First-principles data

MoNbZr<sub>7</sub> (No. 146), (0001) face
functional: r2SCAN
surface energy γ: 1.80 J/m^2